Simulation summary

DFT-LDA predicts that IrRhIn4 (space group P4/mmm) (remark: doubtful: it includes the strain energy of another functional's geometry) has an enthalpy of formation of -0.17 eV/atom.
HSE gives Fe2Pt2PdMn2Ni (space group C2/m) (remark: doubtful: it relaxed to a cell whose proportions differ from the given one's by over 8%) an enthalpy of formation of -0.54 eV/atom.
SevenNet-0 (machine-learned potential) predicts that Cu2HgSnSeTe3 (space group Cm) has an enthalpy of formation of -0.21 eV/atom.
r²SCAN gives Mg2Sc2Ti (space group I4/mmm) an enthalpy of formation of -0.02 eV/atom.
SevenNet-0 (machine-learned potential) gives La4AgSe7 (space group C2/m) an enthalpy of formation of -1.67 eV/atom.
r2SCAN+rVV10 predicts that TiCoIrPt (space group P4_222) (remark: doubtful: it includes the strain energy of another functional's geometry) has an enthalpy of formation of -0.40 eV/atom.
DFT-LDA predicts that TiSnPtS6 (space group R3) has an enthalpy of formation of -0.84 eV/atom.
RPA@PBEsol predicts that CoNi7 (space group Fm-3m) (remark: doubtful: it includes the strain energy of another functional's geometry) has an enthalpy of formation of 0.01 eV/atom.
SevenNet-0+D3(BJ) (machine-learned potential) gives Sr2TeI2 (space group R-3m) an enthalpy of formation of -1.94 eV/atom.
DFT-LDA predicts that Al3P2As (space group C2/m) (C2/m ordering) (remark: doubtful: it includes the strain energy of another functional's geometry) has an enthalpy of formation of -0.35 eV/atom.
GGA-PBEsol gives zinc blende ZnPo an enthalpy of formation of -0.16 eV/atom.
r²SCAN predicts that Sb3GaS4Te2 (space group Cm) has an enthalpy of formation of -0.18 eV/atom.